Task: estimate the r²SCAN+rVV10 result for Sr+Ge co-substituted rocksalt GaN (cation-site fractions: 4.17% Sr, 4.17% Ge) (stress-free, Ga$_{44}$Sr$_{2}$Ge$_{2}$N$_{48}$ SQS supercell, one configuration).
Answer: mean Ga charge state from Bader partitioning, positive for electron loss 1.73 e, mean Ge charge state from Bader partitioning, positive for electron loss 2.09 e, mean Sr charge state from Bader partitioning, positive for electron loss 1.42 e and mean N charge state from Bader partitioning, positive for electron loss -1.74 e